First-principles data

crystal & space group & system & theory & remark & result \\
\hline
initially clean Si(111)-(2×2) adatom–rest-atom surface after adsorption of 11.7 Br atoms per nm² & - & reaction 1/2 Br2(g) → Br(surface), periodic surface cell, 1.53 nm² in area & RPBE//r2SCAN+rVV10 & r2SCAN+rVV10 missed its lab check on metals; a rebuilt layer, which a real surface needn't reach; this coverage is unstable against its neighbours, or a lower structure was missed & ΔEr averaged over coverage from 0 to this value -1.25 eV; mean differential reaction energy over the coverage step from 10.4 per nm² to this coverage 0.51 eV \\
wurtzite ZnO & P6_3mc, no. 186 & gold-on-zinc substitution, N↑ − N↓ equivalent to 0 μB at q = +1 and 1 μB at q = 0 & r²SCAN & from an extrapolated curve; such values missed their lab check & reorganisation energy λ for q = +1, starting at the q = 0 equilibrium geometry 0.47 eV; reorganisation energy λ for q = 0, starting at the q = +1 equilibrium geometry 1.80 eV \\
splitting of surface-bound Ta(CH3)(NH)Cl2 into surface-bound Ta(CH3)Cl2 and NH on the nitrogen-terminated (10-11) face of the epsilon phase of TaN & - & - & harmonic transition-state theory on RPBE//rev-vdW-DF2 & the saddle has no imaginary mode on a rigid slab; the barrier may be far too high, as the path may not begin at the reactant's lowest pose & lg(k_fwd/s⁻¹) at 200 °C 1.9; lg(k_fwd/s⁻¹) at 300 °C 3.7; lg(k_fwd/s⁻¹) at 400 °C 5.0; lg(k_rev/s⁻¹) at 300 °C, site-normalised, unit coverages 4.2 \\
cubic Ni3Si & Pm-3m, no. 221 & additional atom of tin, Ni-site kick-out, with the displaced Ni kept in the cell & r²SCAN & - & q_Bader(Sn) 0.68 e; Sn site moment, m(Sn) 0 μ_B; relaxation volume 29.3 Å^3; d_min(Sn-Ni) 2.53 Å; d_min(Sn-Si) 2.73 Å \\
gaseous GaMe2(OH2) & - & name: aquadimethylgallium & G0W0@ωB97X-D3(BJ)//ωB97X-D3(BJ) & not checked against measurements & binding energy of occupied level 7, counted from the highest, with levels of like energy grouped 13.6 eV; binding energy of occupied level 8, counted from the highest, with levels of like energy grouped 14.1 eV; binding energy of occupied level 9, counted from the highest, with levels of like energy grouped 16.0 eV; binding energy of occupied level 10, counted from the highest, with levels of like energy grouped 19.9 eV; binding energy of occupied level 11, counted from the highest, with levels of like energy grouped 21.4 eV; binding energy of occupied level 12, counted from the highest, with levels of like energy grouped 21.7 eV \\
β-Si3N4 & P63/m & C on Si's site next to Ti on Si's site, net spin 0 μB at charge 0 and 1 μB at charge -1, in a metastable form at charge -1 & HSE06 + one-dimensional multiphonon theory & such values missed their lab check badly, and real capture can be far faster & direct non-radiative multiphonon capture cross-section for electrons at 300 K, defect initially in charge state 0 3.5e-19 cm²; direct non-radiative multiphonon capture cross-section for electrons at 150 K, defect initially in charge state 0 2.9e-19 cm²; direct non-radiative multiphonon capture cross-section for electrons at 450 K, defect initially in charge state 0 6.7e-19 cm²; Cn (300 K, direct multiphonon capture, defect charge q = 0 before capture) 4.8e-12 cm³/s; apparent activation energy for thermally activated electron capture, from σn(T) near 300 K, capture at charge 0 0.03 eV \\
monocation [VO(H3SiO4)2(H2O)3]⁺ in water solution & - & distorted octahedral, singlet, ligand bound by 2 O, protonated at O ×6; ligand, in any protonation state: silicate & B3LYP-D4/C-PCM with no outer waters & - & highest harmonic vibrational frequency 3816 cm-1 \\
H-decorated regular Ge-Ge bond near the GeO2/Ge(001) interface & - & Ge side of interface 1, d = 1.1 Å & r²SCAN & one site in one model; the passivant doesn't stay bonded at the defect; the defect moves or rebonds away from this site; includes a wider rearrangement of the stack; the same calculation in HSE06 missed its lab check & ε(+1/-1) − E_VBM, Ge 0.05 eV \\
bare Ta(110) substrate & - & ordered monolayer of the carboxylic acid C13H10O2 (R-COOH → RCOO* + ½ H2, R = biphenyl-4-yl), coverage 3.72 molecules nm⁻², 2 per surface cell & BEEF-vdW on rev-vdW-DF2 geometries & not checked against measurements & work function Φ of the uncoated substrate 5.01 eV \\
Mo3Al & Pm-3n & V migration by the vacancy mechanism, on Mo's site, paired with a vacancy of Mo & RPBE on r2SCAN geometries & the same calculation in r2SCAN missed its lab check; an upper bound & diffusion activation energy at constant vacancy concentration 3.08 eV \\
substitutional Nb on the Ru site in amorphous Ru50Zr50 & - & site-averaged & RPBE on r2SCAN geometries & not checked against measurements; a learned potential made the glass & site-substitution energy against elemental bulk Nb and Ru 0.99 eV \\
[Ir(CH3N5)(OH)(H2O)4]2+ in water & - & octahedral, singlet, ligand bound by 1 ring N, protonated at ring N; ligand, in any protonation state: 5-aminotetrazolate & ωB97M-V/SMD//B3LYP-D4 with no outer waters & - & ε_HOMO -9.351 eV; E_LUMO (possibly a diffuse state) 0.377 eV; ΔG_solv (implicit solvent) -891.4 kJ mol⁻¹; molecular dipole moment referenced to the center of mass 5.90 D \\
amorphous oxide with a metal composition of In:Ga:Zn = 2:1:3 & - & O atom (bonded to 1 In and 2 Zn at 1.94 to 2.06 Å), quenched sample no. 4, free of defects & r²SCAN & such values missed their lab check; a learned potential made the glass & C_Q(¹⁷O) -3.48 MHz; electric field gradient asymmetry parameter 0.72 \\
HfO2 & P42/nmc & Er on Hf's site & DD-RSH-CAM & set by a bond between the host's own atoms, which hardly bind the guest; this method missed its lab check; 4f levels left out & trap level Et − Ev (1+/1−) 2.16 eV; trap depth Ec − Et (1+/1−) 5.19 eV \\
P63mc GaN containing 2.7×10²¹ cm⁻³ of Bi_N substitutional defects (6.25% of N sites) & - & neutral dopants arranged periodically, fixed undoped r2SCAN cell, without spin-orbit interaction & TASK on r2SCAN geometries & not checked against measurements & calculated mean energy of the lowest impurity band in the gap above the valence band edge 0.57 eV; calculated bottom of the lowest dopant-induced band in the gap, with respect to the VBM -0.06 eV; calculated lowest in-gap IB top above the VBM 0.91 eV; lowest gap impurity band occupation 100 %; Bi site-projected fraction of the lowest impurity band in the gap 34 %; weight on Bi neighbor sites of the lowest-lying impurity band in the gap 26 % \\
quartz-type GeO2 & - & aluminum-fluorine pair (Al_Ge–F_O), charge -1, spin 1/2, about C1 symmetry, nucleus: F with 1 Al at 1.73 Å, part of the defect, 2.29 Å from the atom with the most spin & HSE & this charge is never the stable one & net spin within the atom's Voronoi cell 0.120 electrons; s contribution to the site's PAW-sphere spin magnetisation 0.008 electrons; site-projected net spin of p character (PAW sphere) 0.077 electrons \\
reaction Cu(cyclo[CCHCHCHCH])(P(CH3)3)* → Cu(P(CH3)3)* + cyclo[CCHCHCHCH]* on Al/Cu-terminated θ-CuAl2(101) & - & - & harmonic transition-state theory on rev-vdW-DF2 & this method missed its lab check on barriers & lg(k_fwd/s⁻¹) at 200 °C 10.4; lg(k_fwd/s⁻¹) at 300 °C 10.7; lg(k_fwd/s⁻¹) at 400 °C 10.9; lg(k_rev/s⁻¹) at 300 °C, site-normalised, unit coverages 6.8 \\
an extra P atom in amorphous Ru80P20 & - & relaxed from the largest voids, mean over sites & r²SCAN & a learned potential made the glass & Bader effective charge of P at its stable site, positive for electron loss -0.07 e; QTAIM atomic volume of P at the equilibrium position 11.7 Å^3; local magnetic moment of P in the relaxed position 0 μ_B; shortest interatomic distance from P after relaxation 2.21 Å \\
amorphous In2O3 & - & O atom (bonded to 3 In; to 4 In without the defect; 2.57 Å from the defect) at two interstitial H from a split H2 (charge 0; as one H on metal and a hydroxyl; the metals nearest to either H are In at 1.9 Å, In at 2.1 Å, In at 2.6 Å, In at 2.6 Å and In at 3.1 Å) & LAK on r2SCAN geometries & such values missed their lab check; a learned potential made the glass; includes a lasting rearrangement of the glass & C_Q(¹⁷O) 3.13 MHz \\
BF3 adsorbed on chlorinated rutile TiO2(110), with 2.6 terminal Cl and 2.6 bridging Cl per nm² & - & coverage 0.87 per nm², intact & r2SCAN+rVV10 & - & Bader charge on the adsorbate (net, positive for electron loss) 0.01 e; change in vacuum level on adsorption 0.21 eV \\
amorphous La2Si2O7 network & - & one Kr atom, guest stationary in the most stable position of one cell, its centre 2.49 Å from the nearest atom of the empty glass, nearest guest–host pair Kr–O at 2.70 Å & r2SCAN+rVV10 & a learned potential made the glass & Bader effective charge of krypton 0.02 e; maximum displacement magnitude among the glass matrix atoms 0.33 Å; ΔE_strain of the amorphous host 0.43 eV \\
pristine (0001) facet of alpha-Al2O3 & - & band of the Al-O stretch of O bonded to two Al and Hf (mixed with the Al-O stretch of O bonded to three Al and Hf; one mode per cell) at the reacting site before the step HfCl3* → HfCl2* + Cl* (earlier: HfCl4 dissociates at its bond to Cl), computational cell 1.4 nm² in area & rev-vdW-DF2 & other bonds also changed, which the equation doesn't show & bond length averaged over the stretching bonds 1.792 Å \\
an O vacancy with added NH near the interface of amorphous HfO2 on monolayer WS2 & - & 1.1 Å into the amorphous HfO2 from interface 1 & HISS & one site in one model; one charge is only metastable; the glass itself may hold the carrier; the passivant doesn't stay bonded at the defect; the same calculation in HSE06 missed its lab check & +3/+2 transition energy above the valence-band top of single-layer WS2 -0.71 eV \\
aqueous PAA + HF oxidation of the Si–Ge bond of Si(GeH3)3–GeH3, a SiGe cluster model & - & 3 extra explicit H2O, preassociated etchant at 1 mol/L, concerted oxidation & r2SCAN-D4/SMD//B3LYP-D4 & this method missed its lab check; ωB97M-V's barriers for Ge and SiGe are far above those from measured etch rates & activation free energy at 25 °C (largest rise from the reactants or any earlier minimum) 94.9 kJ mol⁻¹; log10 of the per-bond transition state theory rate in s⁻¹ at 25 °C with 1 M preformed etchant complex -3.8 \\